Simulation summary

Task: estimate the rev-vdW-DF2 result for the reaction (CH3)2NNH2* → CH3N(CH2)NH2* + H* on Ru(0001) precovered with 1.3 PhEt per nm² (1.59 nm² cell, PhEt: ethylbenzene) (remark: this method missed its lab check on clean surfaces' barriers; the clean surface's cell may differ in width).
Answer: transition-state energy relative to that on the clean surface, both referenced to the gas phase 0.56 eV

Q: What does optB88-vdW//rev-vdW-DF2 give for the reaction of adsorbed MoO₂Cl₂ with adsorbed Al to give adsorbed MoO₂Cl and adsorbed AlCl on Mo(321) pre-covered with 5.4 Al atoms per nm² (1.11 nm² cell) (remark: the same calculation in rev-vdW-DF2 missed its lab check on clean surfaces' barriers)?
A: The transition-state energy relative to that on the clean surface, both referenced to the gas phase is 1.15 eV.

Task: estimate the rev-vdW-DF2 result for H loss from adsorbed HCHO to give HCO* and H* on Rh(111) after preadsorption of 1.9 C5H5 per nm² (1.57 nm² cell) (remark: this method missed its lab check on clean surfaces' barriers; the clean surface's cell may differ in width).
Answer: transition-state energy relative to that on the clean surface, both referenced to the gas phase -0.04 eV

Q: What does optB88-vdW//rev-vdW-DF2 give for the reaction Ir(Me-amd)(CO)2* → Ir(CO)2* + Me-amd* on Ir(111) precovered with 23.0 B per nm² (1.61 nm² cell, Me-amd: N,N'-dimethylacetamidinate) (remark: the same calculation in rev-vdW-DF2 missed its lab check on clean surfaces' barriers; the layer has a lower arrangement that the search missed; the barrier may be far too high, as the path may not begin at the reactant's lowest pose; the search may have missed a lower arrangement of the layer; DFT didn't follow the whole path; it binds differently on the clean surface)?
A: The transition-state energy relative to that on the clean surface, both referenced to the gas phase is 1.14 eV.